First-principles data

r2SCAN molecular dynamics gives a recoil event initiated on the silicon sublattice of silica (alpha-quartz phase, 4 bonds to oxygen, simulation cell of 180 atoms at 0 K, initial velocity roughly 3° from [10-10] and 50° from head-on to a bonded neighbour, O atom 4.0 Å forward along that line and 1.0 Å off it) a maximum PKA displacement at a recoil energy of 11.9 eV of 1.44 angstrom, a maximum PKA displacement at a recoil energy of 14.3 eV of 1.75 angstrom, a maximum PKA displacement at a recoil energy of 17.2 eV of 2.02 angstrom, a maximum PKA displacement at a recoil energy of 20.6 eV of 2.30 angstrom, a maximum PKA displacement at a recoil energy of 24.8 eV of 2.71 angstrom and a maximum PKA displacement at a recoil energy of 29.7 eV of 3.07 angstrom.

r2SCAN molecular dynamics gives a recoil event initiated on the oxygen sublattice of IGZO (layered, Ga/Zn-ordered structure, axes b < a < c, bonded to 3 In and 1 Zn, 182-atom cell at 0 K, kicked along [-0.74 1 -0.52], 51° from pointing at a bonded neighbour, on a line that passes 0.7 Å from the Ga atom 3.8 Å ahead) (remark: may be off, as a trajectory didn't conserve energy well) a maximum PKA displacement at a recoil energy of 17.2 eV of 2.87 angstrom.